Simulation summary

Hf0.733Zr0.267C in Fm-3m, #225, configurationally random alloy | DFT (r2SCAN) | volume 12.6 Å³ per atom
stannite Cu2GeS4Zn, substitutional terbium on the copper site | r2SCAN with HSE06 band edges (remark: further charges may be stable; 4f levels left out) | transition level above valence band (+2/0) 0.98 eV | transition level below conduction band (+2/0) 0.66 eV
Mg(H2PO4)2·2H2O in P2_1/c, #14 | hybrid DFT (HSE06) | calculated layer band gap 7.10 eV
Cl8LiTi3 in Cm, #8 | r2SCAN+U+rVV10 | layer net moment 1 μB per formula unit | layer thickness between outermost nuclei 2.93 Å | layer strain when freed 0.0 % | layer spacing in the crystal 5.86 Å | shortest contact between layers 3.63 Å
Rb2WO4 in C2/m, Nb on W's site | r2SCAN with HSE06 band edges (remark: further charges may be stable) | zero phonon line (electron capture at charge 0) 3.61 eV | relaxation energy (electron capture at charge 0) 0.84 eV | mean phonon energy (electron capture at charge 0) 54 meV | lower bound on the Huang Rhys factor (electron capture at charge 0) 15.7 | classical barrier to nonradiative capture (electron capture at charge 0) 2.28 eV | emission peak if radiative (electron capture at charge 0) 2.77 eV
baddeleyite (O2Zr), complex formed by substitutional silicon on the zirconium site and a fluorine interstitial defect | DFT (r2SCAN) (remark: Si_Zr–F_i(+1) can rearrange into a lower defect; Si_Zr–F_i can rearrange into a lower defect; the host may rearrange around Si_Zr–F_i(+1); the host may rearrange around F_i(0); F_i can rearrange into a lower defect) | binding energy (positive if they attract) (Si_Zr(+1) + F_i(0) → Si_Zr–F_i(+1)) 0.29 eV
PS4Sb in P-1, #2, sulfur vacancy, site 2i at 0.2 0.87 0.75 | r2SCAN+rVV10 with HSE06 band edges (remark: further charges may be stable) | emission width at 300 K (electron capture at charge +2) 0.51 eV
antarcticite (CaCl2·6H2O), (10-11) surface plane, terminated by H over H, O and H, from the bulk band edges | r2SCAN+rVV10 | electron affinity 1.54 eV
sinoite (N2OSi2), complex formed by a nitrogen antisite on the oxygen site and a nitrogen antisite on the oxygen site | DFT (r2SCAN) | metastable transition level above valence band (0/-1) 1.71 eV | metastable transition level above valence band (-1/-2) 2.08 eV
Al7S10(11-20) slab in R32, #155, terminated by 2 S over 2 Al and, on the other side, terminated by S over 2 S | DFT (r2SCAN) | mean surface energy 0.30 J/m² | filled surface states above valence top 0.17 eV | empty surface states below conduction bottom 0.84 eV | mean tensile surface stress averaged over directions -0.2 N/m
Cr8Cu3S16Sn(0001) slab in R3m, #160, terminated by Cr over Cu | DFT (r2SCAN) | work function 3.96 eV
LiErSe2 in R-3m, (10-14) surface, ending in LiErSe2 over LiErSe2, from the bulk band edges | hybrid DFT (HSE06) (remark: 4f levels left out) | ionization potential 5.54 eV
Al4O8Ti in C2/m, #12, substitutional nitrogen on the oxygen site, site 4i at 0.44 0 0.08 | r2SCAN with HSE06 band edges (remark: further charges may be stable) | transition level above valence band (0/-1) 2.05 eV | transition level below conduction band (0/-1) 2.12 eV
BiCaO5V(010) slab in Pbca, #61, terminated by O over Ca, from the bulk band edges | DFT (r2SCAN) | electron affinity 2.73 eV
Al3C3Sc(0001) slab in P6_3/mmc, #194, terminated by half a plane of Sc over C | DFT (r2SCAN) | outer atoms move out from slab middle (Sc) -0.34 Å
4H-CSi, substitutional strontium on the carbon site, site 2a at 0 0 0.19 | hybrid DFT (HSE06) (remark: further charges may be stable) | emission width at 300 K (electron capture at charge +3) 0.34 eV